First-principles data

Calculations on IrLaPF [P4/nmm] with DFT (r2SCAN) yield a 450 nm reflectance of 42 %, a 550 nm reflectance of 41 %, a 633 nm reflectance of 43 % and a 650 nm reflectance of 44 %.
Calculations on RhMgLa [Pnma] with DFT (r2SCAN) yield a 450 nm reflectance of 55 %, a 550 nm reflectance of 56 %, a 633 nm reflectance of 51 % and a 650 nm reflectance of 51 %.
Calculations on InMg2Sr3 [P-3m1] with DFT (r2SCAN) yield a 450 nm reflectance of 61 %, a 550 nm reflectance of 66 %, a 633 nm reflectance of 60 % and a 650 nm reflectance of 59 %.
With DFT (r2SCAN), we obtain for AlCu5Zr2 [Pbam] a 450 nm reflectance of 49 %, a 550 nm reflectance of 54 %, a 633 nm reflectance of 59 % and a 650 nm reflectance of 59 %.
Calculations on SrBaGe3 [Cmmm] with DFT (r2SCAN) yield a 450 nm reflectance of 37 %, a 550 nm reflectance of 37 %, a 633 nm reflectance of 37 % and a 650 nm reflectance of 38 %.
Calculations on AlNb4B [P4/mcc] with DFT (r2SCAN) yield a 450 nm reflectance of 56 %, a 550 nm reflectance of 59 %, a 633 nm reflectance of 59 % and a 650 nm reflectance of 60 %.
Calculations on In3Hf2 [Fdd2] with DFT (r2SCAN) yield a 450 nm reflectance of 52 %, a 550 nm reflectance of 53 %, a 633 nm reflectance of 56 % and a 650 nm reflectance of 56 %.
With DFT (r2SCAN), we obtain for Zn15Cu2Sc2 [R-3m] a 450 nm reflectance of 55 %, a 550 nm reflectance of 51 %, a 633 nm reflectance of 53 % and a 650 nm reflectance of 54 %.
Calculations on Ga2Ta2Y [I4/mmm] with DFT (r2SCAN) yield a 450 nm reflectance of 46 %, a 550 nm reflectance of 40 %, a 633 nm reflectance of 42 % and a 650 nm reflectance of 43 %.
Calculations on SrCu4Ga6 [P-6m2] with DFT (r2SCAN) yield a 450 nm reflectance of 70 %, a 550 nm reflectance of 69 %, a 633 nm reflectance of 72 % and a 650 nm reflectance of 72 %.
Calculations on GdURu2 [P4/mmm] with DFT (r2SCAN) yield a 450 nm reflectance of 56 %, a 550 nm reflectance of 53 %, a 633 nm reflectance of 55 % and a 650 nm reflectance of 55 %.
Calculations on MnAl5 [P-62m] with DFT (r2SCAN) yield a 450 nm reflectance of 70 %, a 550 nm reflectance of 72 %, a 633 nm reflectance of 73 % and a 650 nm reflectance of 73 %.